Calculated properties

TM run on ZrRh2Au (P4/mmm, no. 123), lattice fixed to that of ZrRh2Cu finished: theoretical band gap = 0.00 eV
MACE-MPA-0 (machine-learned potential) run on Sc2In2C (R-3m, no. 166) (remark: doubtful: the cell is unstable against strain in DFT) finished: elastic constant C11 = 125.7 GPa, elastic constant C12 = 46.52 GPa, elastic constant C13 = 29.39 GPa, elastic constant C33 = 172.4 GPa, elastic constant C44 = -11.61 GPa
PBEsol run on Ti3RePd2 (P4/mmm, no. 123) finished: volume = 15.1 Å³ per atom
SevenNet-l3i5 (machine-learned potential) run on Ca2ZrTiO6 (C2/m, no. 12) finished: volume = 12.5 Å³ per atom
LDA run on Sc8Si3C3 (C2, no. 5) (remark: doubtful: it includes the strain energy of another functional's geometry) finished: energy of mixing from Sc4C3 and Sc4Si3 in the I-43d structure = 140.6 meV/atom
B3PW91 run on Rb2ZrClI5 (I4mm, no. 107) finished: volume = 45.3 Å³ per atom
PBEsol run on Ge4O2SBr2 (C2/m) (remark: without LO-TO splitting) finished: highest zone-center phonon frequency = 494 cm⁻¹
PBEsol run on Pb2Ge3 (C2/m) finished: volume = 29.5 Å³ per atom
r²SCAN run on HfNbC2 (R-3m, no. 166), +1% (11-20) biaxial strain (remark: doubtful: the average over energy may be far from the value at the Fermi level itself, and can even change the other way) finished: density of states within about 0.2 eV of the Fermi level = 0.313 states/eV per atom
PBEsol run on LaCo2B2 (I4/mmm) finished: density of states within about 0.2 eV of the Fermi level = 0.435 states/eV per atom, Drude plasma energy (mean over directions) = 3.916 eV, Drude plasma energy (in the basal plane) = 3.575 eV, Drude plasma energy (along c) = 4.522 eV, resistivity times mean free path, ρλ (mean over directions) = 13.78 10⁻¹⁶ Ω m², resistivity times mean free path, ρλ (in the basal plane) = 16.02 10⁻¹⁶ Ω m²
PET-OMat-S (machine-learned potential) run on BaSrH3Br (C2/m, no. 12) finished: bulk modulus = 31 GPa
optB88-vdW run on Li6InSn (P-6m2, no. 187) finished: theoretical band gap = 0.00 eV
PBEsol run on HgSnS (P3m1, no. 156) finished: shear modulus (Hill average) = 10.76 GPa, Young's modulus (Hill average) = 28.34 GPa, elastic constant C11 = 42.16 GPa, elastic constant C12 = 7.62 GPa, elastic constant C13 = 24.93 GPa, elastic constant C33 = 39.56 GPa
PBEsol+D3 run on RbGaAsH (P3m1, no. 156), lattice fixed to that of RbAlAsH finished: theoretical smallest direct gap = 0.866 eV
TM run on 2H delafossite YCuO2, biaxially strained by +1% in the (0001) plane, cell otherwise fixed finished: energy relative to the unstrained cell = 1.834 meV/atom, mean in-plane stress, positive in tension = 2.468 GPa
PBEsol run on K3SbTe4 (I-43m, no. 217) finished: volume = 37.1 Å³ per atom